{"compound": "thermal ALD of iridium on Ir(111) with IrCp(CO)2 as the precursor, O₂ as the first co-reactant and NH₃ as the second", "system": "doses: 10 Pa for 2 s then 100 Pa for 10 s then 100 Pa for 10 s, with 5 s purges", "method": "a mean-field microkinetic model on optB88-vdW//rev-vdW-DF2 (worse than guessing on published processes)", "remark": "this model missed its lab check; the precursor already loosens a ligand as it lands; the model has no sink for the precursor's carbon, so any that stays limits growth; self-limited growth", "net Ir growth per cycle (300 °C) [atoms/nm²]": 4.7}